First-principles data

Q: What does HSE06 on r2SCAN+rVV10 geometries give for an unsupported (011) nanosheet comprising 8 cationic layers of orthorhombic Pca21-ZrO2 (polar axis c, with 1 × (OH⁻ added on the positive face and H⁺ added on the negative face) per 38 Å² cell) (remark: not checked against measurements; the bare film is only metastable)?
A: The E(products) − E(reactants) per pair of charges put on the faces when the bare slab takes up H2O is -2.451 eV.

Task: estimate the rev-vdW-DF2 result for the band of the antisymmetric Si-C stretch of CH3 bonded to Si (mixed with the skeletal bend at Si bonded to two C, Cl and O; rock of CH3 bonded to Si; one mode per cell) at the reacting site after the step O-H* + SiMe3Cl → O-SiMe2Cl* + CH4 on α-cristobalite SiO2(101) slab bearing 4.9 single silanols (≡Si-OH) per square nanometer of surface (1.6 nm² cell) (remark: not checked against measurements; the product may have lower forms).
Answer: out-of-plane IR intensity per cell 1.4 km/mol

Task: estimate the PBEsol on HSE06 geometries result for the sulfur–lithium complex (S_N–Li_Al) in AlN (charge +2, spin 3/2, about C3v symmetry, nucleus: N with 3 Al at 1.90 to 1.94 Å and 1 Li at 2.05 Å, with the most spin, mean of 3 alike) (remark: the ground state is unsure).
Answer: ¹⁴N isotropic hyperfine coupling constant 5.18 MHz, ¹⁴N anisotropic hyperfine constant b (A∥ = a + 2b) 9.39 MHz, quadrupolar coupling constant C_Q for nitrogen-14 4.16 MHz and Voronoi spin population of the atom 0.613 electrons

Task: estimate the r2SCAN on HSE06 geometries result for the hydrogen–magnesium complex (H_i–Mg_Al) in θ-Al2O3 in No. 12 (charge -1, spin 1/2, on the Al site with 6 O at a mean 1.93 Å, about C1 symmetry, nucleus: O with 3 Al at 1.78 to 1.87 Å, 2.25 Å from the atom with the most spin) (remark: this charge is never the stable one).
Answer: ¹⁷O quadrupolar coupling constant C_Q 2.83 MHz and Voronoi spin population of the atom 0.039 electrons

Task: estimate the PBEsol ΔSCF on r2SCAN+rVV10 geometries result for a Cl atom (bonded to Al, and to Hf of the surface) of intact adsorbed AlMeCl2 on hydroxylated monoclinic HfO2(-111) surface (2.3 terminal OH/nm², 2.3 bridging OH/nm²) (coverage 0.76 per nm²) (remark: not checked against measurements; a bond of the surface opens).
Answer: core-level Cl 2p3/2 binding-energy shift (relative to Cl bonded to Al in gaseous AlMeCl2) -2.15 eV

Task: estimate the DD-PBE0 on HSE06 geometries result for Al on Si's site next to F on O's site in HfSiO4 in I41/amd (charge +1, spin 1/2, about C1 symmetry, nucleus: Al with 3 O at 1.68 to 1.79 Å and 1 F at 1.73 Å, part of the defect, 1.79 Å from the atom with the most spin).
Answer: quadrupole coupling constant C_Q(²⁷Al) -21.3 MHz and Voronoi spin population of the atom -0.003 electrons

Q: What does HSE06-D3(BJ)//r2SCAN+rVV10 give for the reaction N-H* + GaCl3 → N-GaCl2* + HCl (first ligand exchange) on GaN(10-10) passivated with one NH2 group per top-layer Ga and one H atom per top-layer N (0.99 nm² cell) (remark: r2SCAN+rVV10 missed its lab check on barriers)?
A: The activation energy from the adsorbed state is 0.77 eV, the TS energy relative to isolated reactants is -1.78 eV, the E(TS) − E(adsorbed products) is 1.04 eV and the overall kinetic barrier (largest E_later − E_earlier over all pairs of states, counting desorption) is 1.68 eV.

Task: estimate the rev-vdW-DF2 result for the band of the bend of CH bonded to two C, Ir and Pt (mixed with the C-C stretch of CH bonded to two C and Pt; C-C stretch of CH2 bonded to C and Ir; the 3rd highest in wavenumber of 5 such; one mode per cell) at the reacting site after the step Pt(MeCp)Me3 → C9H15Pt* + H* (Pt(MeCp)Me3 dissociates at a C-H bond of the ring's methyl) on bare Ir(111) (1.0 nm² cell) (remark: such values missed their lab check in r2SCAN+rVV10; the product may have lower forms).
Answer: harmonic frequency 1169 cm⁻¹

Q: What does DFT (LDA) give for antipolar orthorhombic (Pbca) HfO2 with Al on 12.5% of the cation sites and W on 6.25% of the cation sites (stress-free, one quasi-random Hf26Al4W2O64 cell) (remark: not checked against measurements)?
A: The total energy difference with respect to the polar Pca2_1 polymorph is 10.7 meV per formula unit.

Task: estimate the DFT-r2SCAN result for the vacancy–silicon complex (V_Ga–Si_Ga) in GaP (charge -2, Cs symmetry, local vibrational mode: the 2nd highest of 4).
Answer: fraction of the mode's kinetic energy localized on the defect's Si atom 0.52, squared amplitude of the normalized mass-weighted eigenvector on a P atom 2.30 Å from the defect Si 0.21, mode KE fraction on one P at 2.31 Å from defect Si (higher of 2 values) 0.10, fraction of the mode's kinetic energy on a P atom 2.31 Å from the defect's Si atom (smaller fraction of 2 such atoms) 0.10 and angle between ⟨100⟩ and the displacement of the defect Si atom 19 degrees

Task: estimate the ωB97M-V/SMD//B3LYP-D4 with no outer waters result for [Y(SO4)(OH)(H2O)6] in aqueous solution (dodecahedral, singlet, ligand bound by 1 sulfuryl O; ligand, in any protonation state: sulfate).
Answer: net atomic charge of yttrium from intrinsic atomic orbitals 1.37 e, IAO fragment charge of the SO4 ligand -1.56 e, average net charge per water ligand from IAO population analysis 0.13 e, partial charge on the hydroxide ligand from intrinsic atomic orbital analysis -0.60 e and net atomic charge of the most positive H from IAO population analysis 0.431 e

Task: estimate the rev-vdW-DF2 result for a bilayer of GaSe-type GaInS2 (S-Ga-In-S from the bottom) on SnS2 in AbC BaaB stacking (sites lettered from the bottom, anions in capitals, strained to a common lattice) (remark: not checked against measurements).
Answer: VBM energy with the top-side vacuum level set to zero -6.687 eV and CBM energy referenced to the top-surface vacuum level -5.877 eV

Task: estimate the r2SCAN on HSE06 geometries result for gold at the silicon position in 4H-SiC (4H polytype, charge +1, spin 1, on the hexagonal site of Si, about Cs symmetry, nucleus: C with 4 Si at 1.88 to 1.89 Å, 2.92 Å from the atom with the most spin) (remark: the ground state is unsure; in a test radical the isotropic part was over 25% off the all-electron value).
Answer: carbon-13 contact hyperfine coupling 6.96 MHz and dipolar ¹³C hyperfine coupling constant T (A∥ = a_iso + 2T) 1.89 MHz

Task: estimate the r2SCAN on HSE06 geometries result for Al on Y's site next to Hf on Y's site in cubic Y2O3 in Ia-3 (charge 0, spin 1/2, on the Y site with 6 O at a mean 2.28 Å and the Y site with 6 O at a mean 2.28 Å, about C1 symmetry, nucleus: Y with 6 O at 2.24 to 2.38 Å, 3.79 Å from the atom with the most spin).
Answer: Voronoi spin population of the atom 0.108 electrons

Task: estimate the BEEF-vdW on rev-vdW-DF2 geometries result for an ordered monolayer of the phosphonic acid C12H27O3P (R-PO(OH)2 → RPO3* + H2, R = dodecyl) on clean Pt(111) single-crystal surface (5 molecules per nm², 1 per cell) (remark: this kind of calculation missed its lab check; such changes were mostly too negative).
Answer: coating-induced work function change -1.54 eV

Task: estimate the DD-r2SCAN result for Ti on Ga's site next to Zn on Ga's site in β-Ga2O3 in C2/m (in its lowest form at each charge) (remark: its two charges lie on unlike sites or axes; not checked against measurements).
Answer: ε(+1/0) − E_v 1.30 eV, linear pressure coefficient of ε(+1/0) − E_VBM -3 meV/GPa and pressure dependence of the (+1/0) level depth below E_C, d(E_C − E_T)/dP 48 meV/GPa